CdMnS2 in Cm / PET-OMat-S (machine-learned potential) / bulk modulus 56 GPa